LAK on r²SCAN geometries gives an O atom (bonded to 3 In and 1 Ga at 1.97 to 2.18 Å) in amorphous multicomponent oxide with In, Ga and Zn cations in a mole ratio of 3:1:2 (quenched, defect-free, sample ID 6) (remark: such values missed their lab check; a learned potential made the glass) a ¹⁷O quadrupolar coupling constant C_Q of -1.38 MHz.
ωB97M-V//r²SCAN+rVV10 predicts that the reaction F* + SiMe3(NMe2) → NMe2* + SiMe3F (SiMe3(NMe2) = (dimethylamino)trimethylsilane) on amorphous Al2O3 surface with 7.2 F atoms per nm² (in-plane cell area 1.11 nm²) (remark: not checked against measurements; one patch of a glass that a learned potential made; other bonds change too; the slab has a lower form) has an energy of the adsorbed products relative to the separated reactants of -0.42 eV, a ΔE, separated reactants → separated products of 0.59 eV and a byproduct desorption energy, E_des of 1.02 eV.
rev-vdW-DF2 predicts that Ti_S point defect in suspended monolayer 2H-MoS2 (remark: not checked against measurements) has a formation energy when neutral (from hcp Ti and α-S) of 2.66 eV.
transition-state theory on r²SCAN+rVV10 gives the reaction MoOCl4 → MoOCl3* + Cl* on pristine Mo(110) (lateral cell area 1.12 nm², under 10 Pa of gas) (remark: this method missed its lab check on sticking probabilities; a lower, reacted state exists; an upper limit; no saddle was found) a log10 of the fraction of impinging molecules that react at 250 °C of 0.0.